First-principles data

Q: What does r²SCAN+D3(BJ) give for VMo3S2Se6 (space group P3m1)?
A: The mass per unit volume is 6.150 g/cm3, the mean nearest-neighbour (NN) spacing is 2.474 Å, the lattice constant a is 3.271 Å, the cell parameter along the c axis is 25.55 Å and the average nearest-neighbor distance at the 6-coordinate V site is 2.472 Å.

Task: estimate the DFT (PBEsol) result for ZnTl2Se4 (space group I-4) (remark: without LO-TO splitting).
Answer: top zone-centre optical mode 212 cm-1

Task: estimate the DFT (LDA) result for Cd4SbAsBr2 (space group I-4) (on the lattice of Cd4SbAsI2).
Answer: theoretical lowest direct bandgap 0.331 eV

Q: What does DFT (LDA) give for Zr2SSeTe2 (space group P3m1)?
A: The volume is 25.1 Å³ per atom.

Q: What does MACE-MPA-0 (machine-learned potential) give for BeAg2GeO4 (space group I-4)?
A: The isotropic shear modulus μ (Hill approximation) is 29.42 GPa, the polycrystalline Young's modulus (Hill) is 80.73 GPa, the second-order elastic constant C11 is 156.3 GPa, the second-order elastic constant C12 is 92.89 GPa, the second-order elastic constant C13 is 86.18 GPa and the second-order elastic constant C33 is 118.8 GPa.

Q: What does PBEsol+D3(BJ) give for BeZn4S3Se2 (space group R3m)?
A: The electron effective mass m* is 0.17 mₑ.

Q: What does DFT (r2SCAN) give for NaLi3Be2Te2S2 (space group Cm)?
A: The electron effective mass m* is 0.51 mₑ.

Task: estimate the DFT (PBEsol) result for L12 CrPt3 (space group Pm-3m).
Answer: frequency of the lowest Γ-point optical mode (negative values denote imaginary frequencies) 124.4 cm-1

Q: What does DFT (PBEsol) give for ZrFe2Ga (space group Fm-3m) (on the lattice of TiFe2Ga)?
A: The frequency of the lowest Γ-point optical mode (negative values denote imaginary frequencies) is 242.4 cm-1.

Q: What does DFT (r2SCAN) give for Fr2NbSeI5 (space group I4mm)?
A: The volume is 44.2 Å³ per atom.

Task: estimate the MS-B86bl result for TiCu7 (space group Fm-3m).
Answer: magnetization M 0.11 μB/atom

Q: What does SOGGA give for SrCuGe3 (space group I4mm)?
A: The formation enthalpy is -0.40 eV per atom.

Task: estimate the DFT (r2SCAN) result for GaAlSe3 (space group R3c).
Answer: theoretical band gap E_g 0.65 eV

Q: What does rVV10 give for MgTl2Se4 (space group R-3m) (remark: without LO-TO splitting)?
A: The top zone-centre optical mode is 222 cm-1.

Task: estimate the HSE12 result for ZrO2 (space group P4_2/nmc) (+2% axial strain in the [001] direction).
Answer: theoretical lowest direct bandgap 6.360 eV
When ZrO2 (tetragonal, P42/nmc) is measured, the smallest direct gap is 5.87 eV (film, nanostructure, 5 nm layers in Al2O3 nanolaminate, Al2O3 absorption subtracted, optical transmission and reflection).

Task: estimate the hybrid DFT (HSE06) result for TiSe (space group P6_3/mmc).
Answer: frequency of the lowest Γ-point optical mode (negative values denote imaginary frequencies) 177.0 cm-1